{"compound": "free-standing (010) slab of antipolar orthorhombic (Pbca) Hf0.5Zr0.5O2 with 6 cation layers", "system": "indexed on a 10.0 × 5.2 × 5.1 Å cell, Hf and Zr in alternate planes, with 2 × (O replaced by NH) on each face per 51 Å² cell", "method": "LDA on r²SCAN+rVV10 geometries", "remark": "not checked against measurements; the bare film is only metastable", "reaction energy relative to the bare film per O replaced by NH, with NH3 consumed and H2O released (negative if favorable) [eV]": 0.730}
{"compound": "unsupported (011) nanosheet comprising 4 cationic layers of orthorhombic Pca21-HfO2", "system": "polar axis c, with 1 × (F⁻ added on the positive face and O replaced by F on the negative face) per 37 Å² cell", "method": "HSE06 on r²SCAN+rVV10 geometries", "remark": "not checked against measurements; the bare film is only metastable", "total-energy change from the pristine slab per charge pair introduced at the surfaces, with HF as reactant and H2O as product (negative = exothermic) [eV]": -4.180, "IE shift vs. bare film (from bulk Ev, avg. of both faces) [eV]": 1.11}